Simulation summary

gaseous SeF6⁻, doublet, anion of: selenium hexafluoride | ωB97X-D3(BJ) | distance between the central Se atom and a coordinating F atom 1.823 Å | smallest fluorine–selenium–fluorine angle 90 ° | largest F–Se–F bond angle 180 °